{"compound": "silanol-terminated SiO2 (α-cristobalite, (101) face) with 4.9 single ≡Si–OH sites per nm²", "system": "C atom (in C4H13N2OV; bonded to 3 H and N; one of 4 alike) of the adsorbed product of the step O-V(NMe2)3* + H2O → O-V(NMe2)2(OH)* + HNMe2 (earlier: V(NMe2)4 binds at O-H and loses NMe2 as HNMe2), θ = 0.61 nm⁻²", "method": "r2SCAN on r2SCAN+rVV10 geometries", "remark": "the product may have lower forms", "Bader charge of C (ground state) [e]": 0.36, "Bader charge of C (with the core hole, counting its charge) [e]": -0.75, "adsorbate's gain of Bader electrons with the core hole (which overstates the charge transfer)": 0.10, "range of the initial-state C 1s shifts over the like atoms (highest less lowest) [eV]": 0.42}
{"compound": "clean (0001) surface of β-Si3N4", "system": "C atom (bonded to 3 H and Si, and to Si of the surface) of intact adsorbed SiMe4, θ = 0.67 nm⁻²", "method": "r2SCAN on r2SCAN+rVV10 geometries", "remark": "the surface is metastable, as it has a lower form; at best metastable, as a reacted form is lower", "Bader charge of C (ground state) [e]": -1.19, "Bader charge of C (with the core hole, counting its charge) [e]": -1.67, "adsorbate's gain of Bader electrons with the core hole (which overstates the charge transfer)": 0.22}
{"compound": "bare Co(0001)", "system": "C atom (bonded to 3 H and C; 3.8 Å above the adsorbate-free surface's top heavy atom) of intact adsorbed AlEt3, coverage 1.19 per nm²", "method": "r2SCAN on r2SCAN+rVV10 geometries", "remark": "partly dissociated, with a bond stretched by over 18%; at best metastable, as a reacted form is lower; the hole is probably overscreened in this small cell", "Bader charge of C (with the core hole, counting its charge) [e]": -1.09, "adsorbate's gain of Bader electrons with the core hole (which overstates the charge transfer)": 0.50}
{"compound": "bare monoclinic HfO2(-111)", "system": "C atom (bonded to H and 2 C, and to Hf of the surface; one of 3 alike) of intact adsorbed MgCp2, coverage 0.76 per nm²", "method": "r2SCAN on r2SCAN+rVV10 geometries", "remark": "partly dissociated, with a bond stretched by over 18%", "Bader charge of C (ground state) [e]": -0.26, "Bader charge of C (with the core hole, counting its charge) [e]": -1.32, "adsorbate's gain of Bader electrons with the core hole (which overstates the charge transfer)": 0.21, "range of the initial-state C 1s shifts over the like atoms (highest less lowest) [eV]": 0.26}
{"compound": "pristine Ir(111)", "system": "C atom (bonded to 3 C, and to Ir of the surface) of intact adsorbed (1,3-cyclohexadiene)(methylcyclopentadienyl)iridium, θ = 0.98 nm⁻²", "method": "r2SCAN on r2SCAN+rVV10 geometries", "remark": "partly dissociated, with a bond stretched by over 18%", "Bader charge of C (ground state) [e]": -0.08}
{"compound": "Ru(0001), with a full layer of H in fcc hollows", "system": "C atom (bonded to 2 H, N and C; one of 4 alike) of intact adsorbed SiH2(NEt2)2, coverage 0.63 per nm²", "method": "r2SCAN on r2SCAN+rVV10 geometries", "remark": "at best metastable, as a reacted form is lower", "Bader charge of C (ground state) [e]": 0.37, "Bader charge of C (with the core hole, counting its charge) [e]": -0.75, "adsorbate's gain of Bader electrons with the core hole (which overstates the charge transfer)": 0.47, "range of the initial-state C 1s shifts over the like atoms (highest less lowest) [eV]": 0.27}
{"compound": "Mo(110) with half a monolayer of O adsorbed at three-fold hollows in a (2×1) pattern", "system": "C atom (in C12H10Co2O6; bonded to O, C and 2 Co) of reacted dicobalt hexacarbonyl tert-butylacetylene (rearranged), θ = 0.55 nm⁻²", "method": "r2SCAN on r2SCAN+rVV10 geometries", "remark": "other products may be lower", "Bader charge of C (ground state) [e]": 0.38, "Bader charge of C (with the core hole, counting its charge) [e]": -0.45, "adsorbate's gain of Bader electrons with the core hole (which overstates the charge transfer)": 0.78}
{"compound": "4H-silicon carbide", "system": "Sc-on-Si substitution complexed with a vanadium-on-Si substitution, 4H, q = 0, Si site with 4 C at 1.88–1.89 Å and Si site with 4 C at 1.89–1.90 Å", "method": "r²SCAN", "Bader charge of C (one atom 1.3 Å from the defect's centre) [e]": -2.10, "Bader charge of C (one atom 2.0 Å from the defect's centre) [e]": -2.38, "Bader charge of C (mean over 2 atoms 2.7 Å from the defect's centre) [e]": -2.63, "Bader charge of Si (mean over 2 atoms 2.7 Å from the defect's centre) [e]": 2.74, "Bader charge of C (mean over 2 atoms 3.0 Å from the defect's centre) [e]": -2.37, "Bader charge of C (one atom 3.5 Å from the defect's centre) [e]": -2.64}
{"compound": "0.25 ML O(fcc)/Pt(111)-(2×2)", "system": "C atom (in C9H9O3Ru; bonded to O and Ru, and to Pt of the surface; C-O 1.17 Å, C-Ru 2.18 Å, C-surface Pt 2.02 Å) of the adsorbed product of the step Ru(dmbd)(CO)3 → C9H9O3Ru* + H* (Ru(dmbd)(CO)3 dissociates at a C-H bond of one of the diene's methyls; dmbd = 2,3-dimethylbutadiene), θ = 0.94 nm⁻²", "method": "r2SCAN on r2SCAN+rVV10 geometries", "remark": "the program warned about the relaxation's electronic state; the product may have lower forms", "Bader charge of C (ground state) [e]": 0.90, "Bader charge of C (with the core hole, counting its charge) [e]": 0.25, "adsorbate's gain of Bader electrons with the core hole (which overstates the charge transfer)": 1.02}
{"compound": "pristine Pd(111)", "system": "C atom (in C2H5; bonded to 3 H and C; one of 2 alike) of reacted GaEt3 (split into C2H5Ga (on Pd) and 2 × C2H5 (on Pd)), θ = 0.95 nm⁻²", "method": "r2SCAN on r2SCAN+rVV10 geometries", "remark": "other products may be lower", "Bader charge of C (ground state) [e]": -0.02, "Bader charge of C (with the core hole, counting its charge) [e]": -1.12, "adsorbate's gain of Bader electrons with the core hole (which overstates the charge transfer)": 0.62}
{"compound": "hydroxylated (001) face of anatase-phase TiO2 bearing 4.7 terminal OH groups per square nanometer", "system": "C atom (bonded to O and 2 C; one of 2 alike) of intact adsorbed acetylacetone (enol), θ = 0.78 nm⁻²", "method": "r2SCAN on r2SCAN+rVV10 geometries", "remark": "the real surface's full reconstruction is left out; less sure, as electrons probably drifted into a level that the hole pulls down", "Bader charge of C (with the core hole, counting its charge) [e]": -0.34, "adsorbate's gain of Bader electrons with the core hole (which overstates the charge transfer)": 0.15}
{"compound": "pristine Ta(110)", "system": "C atom (in CH3In; bonded to 3 H and In) of reacted InMe3 (split into CH3In (on Ta) and 2 × CH3 (on Ta)), θ = 0.81 nm⁻²", "method": "r2SCAN on r2SCAN+rVV10 geometries", "remark": "other products may be lower; a charge-transfer final state, so the main line may lie higher", "Bader charge of C (with the core hole, counting its charge) [e]": -1.20, "adsorbate's gain of Bader electrons with the core hole (which overstates the charge transfer)": 0.84}
{"compound": "clean GaAs(110) surface", "system": "C atom (bonded to H and 2 C) of intact adsorbed hexafluoroacetylacetone (enol), θ = 0.74 nm⁻²", "method": "r2SCAN on r2SCAN+rVV10 geometries", "Bader charge of C (ground state) [e]": 0.04, "Bader charge of C (with the core hole, counting its charge) [e]": -1.22, "adsorbate's gain of Bader electrons with the core hole (which overstates the charge transfer)": 0.30}
{"compound": "bare Ni(111)", "system": "C atom (in C2H5Zn; bonded to 2 H, C and Zn) of the adsorbed product of the step ZnEt2 → ZnEt* + Et*, coverage 1.20 per nm²", "method": "r2SCAN on r2SCAN+rVV10 geometries", "remark": "the product may have lower forms", "Bader charge of C (ground state) [e]": -0.30, "Bader charge of C (with the core hole, counting its charge) [e]": -1.11, "adsorbate's gain of Bader electrons with the core hole (which overstates the charge transfer)": 0.69}
{"compound": "hydroxyl-terminated wurtzite ZnO(0001) with bridging OH at a surface density of 5.6 nm⁻²", "system": "C atom (in C8H21N2Sn; bonded to 3 H and N; one of 4 alike) of the adsorbed product of the step O-H* + Sn(tBu)(NMe2)3 → O-Sn(tBu)(NMe2)2* + HNMe2, θ = 0.92 nm⁻²", "method": "r2SCAN on r2SCAN+rVV10 geometries", "remark": "the slab has an unscreened polarization field; the product may have lower forms", "Bader charge of C (ground state) [e]": 0.32, "Bader charge of C (with the core hole, counting its charge) [e]": -0.79, "adsorbate's gain of Bader electrons with the core hole (which overstates the charge transfer)": 0.17, "range of the initial-state C 1s shifts over the like atoms (highest less lowest) [eV]": 0.43}
{"compound": "hydroxylated monoclinic ZrO2(-111), with 4.5 bridging OH per nm²", "system": "C atom (in C3H9NOZr; bonded to 2 H, N and C) of the adsorbed product of the step (O)2Zr(NEtMe)2* + H2O → (O)2Zr(NEtMe)(OH)* + HNEtMe (earlier: Zr(NEtMe)4 binds at O-H and loses NEtMe as HNEtMe, then the grafted group loses NEtMe as HNEtMe to another O-H), coverage 0.75 per nm²", "method": "r2SCAN on r2SCAN+rVV10 geometries", "remark": "the product may have lower forms", "Bader charge of C (ground state) [e]": 0.41, "Bader charge of C (with the core hole, counting its charge) [e]": -0.71, "adsorbate's gain of Bader electrons with the core hole (which overstates the charge transfer)": 0.17}
{"compound": "distorted, bare (100) slab of cubic TaN", "system": "C atom (bonded to 3 H and C; one of 4 alike) of intact adsorbed SiH2(NEt2)2, θ = 0.65 nm⁻²", "method": "r2SCAN on r2SCAN+rVV10 geometries", "remark": "the thin slab distorts; the surface is metastable, as it has a lower form", "Bader charge of C (ground state) [e]": 0.01, "range of the initial-state C 1s shifts over the like atoms (highest less lowest) [eV]": 0.18}
{"compound": "amorphous Al2O3 with 7.2 F atoms/nm²", "system": "C atom (bonded to 3 H and Si; C-Si 1.85 Å) of intact adsorbed SiMe2(NMe2)2, θ = 0.90 nm⁻²", "method": "r2SCAN on r2SCAN+rVV10 geometries", "remark": "one small patch, and a learned potential made the glass; the surface is metastable, as it has a lower form", "Bader charge of C (ground state) [e]": -0.82, "Bader charge of C (with the core hole, counting its charge) [e]": -1.42, "adsorbate's gain of Bader electrons with the core hole (which overstates the charge transfer)": 0.07}
{"compound": "bare h-La2O3(0001)", "system": "C atom (in C3H9Si; bonded to 3 H and Si; one of 3 alike) of reacted SiHMe3 (split into C3H9Si (on O) and H (on La)), θ = 0.83 nm⁻²", "method": "r2SCAN on r2SCAN+rVV10 geometries", "remark": "other products may be lower; a little less sure, as it converged slowly", "Bader charge of C (with the core hole, counting its charge) [e]": -1.42, "adsorbate's gain of Bader electrons with the core hole (which overstates the charge transfer)": 0.13}
{"compound": "clean TiN(100) surface", "system": "C atom (in CH3Cl2Si; bonded to 3 H and Si) of reacted SiMeCl3 (split into CH3Cl2Si (on Ti) and Cl (on Ti)), θ = 0.86 nm⁻²", "method": "r2SCAN on r2SCAN+rVV10 geometries", "remark": "other products may be lower", "Bader charge of C (ground state) [e]": -0.74}
{"compound": "single C atom inserted into amorphous Ta2N", "system": "one cell, most favorable site, Ta–2.15/2.16/2.18/2.22/2.25/2.30 Å", "method": "r²SCAN", "remark": "a most stable site has a host atom moved to another place, and a lower one may have been missed; a learned potential made the glass", "Bader charge of C [e]": -1.97, "rough partial volume of C [Å³]": 6.3, "largest displacement of a host atom (one of N) [Å]": 2.94}
{"compound": "F-terminated Si(100)-(2×1) (one F per dimer atom)", "system": "C atom (in C4F5; bonded to 2 F and C; C-F 1.31 Å, C-C 1.33 Å) of reacted hexafluorobutadiene (split into C4F5 (on Si) and F (on Si)), θ = 0.85 nm⁻²", "method": "r2SCAN on r2SCAN+rVV10 geometries", "remark": "other products may be lower", "Bader charge of C (ground state) [e]": 1.20, "Bader charge of C (with the core hole, counting its charge) [e]": 0.28, "adsorbate's gain of Bader electrons with the core hole (which overstates the charge transfer)": 0.18}
{"compound": "pristine W(110)", "system": "C atom (bonded to H, O and C, and to 2 W of the surface) of intact adsorbed butanal, θ = 0.88 nm⁻²", "method": "r2SCAN on r2SCAN+rVV10 geometries", "Bader charge of C (ground state) [e]": -0.02, "Bader charge of C (with the core hole, counting its charge) [e]": -0.75, "adsorbate's gain of Bader electrons with the core hole (which overstates the charge transfer)": 0.71}
{"compound": "an extra C atom in amorphous Ti35Si22N43", "system": "in one cell, at the highest saddle of the easiest endless path, with nearby atoms Si 1.79, Si 1.94, Ti 1.94 Å away", "method": "r²SCAN", "remark": "a learned potential made the glass", "Bader charge of C [e]": -2.05, "rough partial volume of C [Å³]": 8.7, "largest displacement of a host atom (one of Si) [Å]": 0.93}